Calculated properties

WPt6Ni (P4/mmm), neutral B interstitial, 32-atom cell by HSE → DOS within ~0.4 eV of E$_F$ 0.369 states/eV per atom, near-E$_F$ spin polarization -10.65 %, net spin magnetisation per cell 4.141 μB, max. atomic spin moment m$_s$ 0.992 μB
YAg7Al5 (C2), neutral Al-on-Ag antisite (next to 5 Ag, 5 Al and 2 Y), 26-atom cell by GGA-PBEsol → DOS within ~0.4 eV of E$_F$ 0.278 states/eV per atom
trigonal TiTa$_5$Al$_2$C$_4$ (P-3m1, #164), neutral v$_{\mathrm{C}}$ center (next to 3 Ta and 3 Ti), 48-site supercell by r2SCAN+SOC → DOS within ~0.4 eV of E$_F$ 0.243 states/eV per atom
cubic V$_2$WFe (Fm-3m, #225) by r2SCAN-L → DOS within ~0.4 eV of E$_F$ 0.778 states/eV per atom
rock-salt HfN (Fm-3m), Mn substituting for Hf, 3.7% Mn by r²SCAN (remark: doubtful: the run may have ended in a false, metastable or unconverged electronic or spin state) → DOS within ~0.4 eV of E$_F$ 0.276 states/eV per atom, net spin magnetisation per cell 0.001 μB, max. atomic spin moment m$_s$ 0.001 μB
Ba4MgAg2 (P63/mmc) by SOGGA → DOS within ~0.4 eV of E$_F$ 0.975 states/eV per atom
Sc4IrZn3 (P4/mmm) by r²SCAN → DOS within ~0.4 eV of E$_F$ 0.570 states/eV per atom
L12 CrPt$_3$, Ir$_{\mathrm{Pt}}$ center, on 1 of 24 sublattice sites by GGA-PBEsol → DOS within ~0.4 eV of E$_F$ 1.051 states/eV per atom, near-E$_F$ spin polarization 60.02 %, net spin magnetisation per cell 20.47 μB, max. atomic spin moment m$_s$ 2.724 μB
PtPdTe3Se, neutral Se vacancy in a sheet, 24-atom cell by r²SCAN → DOS within ~0.4 eV of E$_F$ 0.381 states/eV per atom
monoclinic Ga$_4$N$_3$As (Cm, #8), Mg$_{\mathrm{Ga}}$ center (next to 3 N), on 1 of 16 sublattice sites by r²SCAN → DOS within ~0.4 eV of E$_F$ 0.056 states/eV per atom
cubic Ti$_3$Te (Pm-3n, #223), neutral v$_{\mathrm{Te}}$ center, 32-site supercell by SOGGA → DOS within ~0.4 eV of E$_F$ 1.440 states/eV per atom
trigonal LaNiIn (P31m, #157) by r2SCAN+SOC → DOS within ~0.4 eV of E$_F$ 0.692 states/eV per atom